We ran r²SCAN on the (100) surface plane of Cu9Ag [C2/m, monoclinic] (4.0 Å film) (remark: doubtful) and found that its density of states within about 0.2 eV of the Fermi level is 0.373 states/eV per atom.
We ran vdW-DF3-opt1 on the (0001) surface of Ru3Ir [P63/mmc] (8.6 Å film) and found that its density of states within about 0.2 eV of the Fermi level is 1.159 states/eV per atom.